First-principles data

crystal & space group & system & theory & result \\
\hline
AuAg₃In₂ & P-6m2, #187 & (0001) in-plane biaxial strain of +3.6%, no out-of-plane cell relaxation & MACE-MPA-0 (machine-learned potential) & strain-induced change in total energy 22.84 meV atom⁻¹; half-trace of the in-plane stress tensor (compression negative) 4.518 GPa \\
RhCu2Al3 & Fmm2 & - & GGA-PBEsol & mean atomic volume 14 Å3/atom \\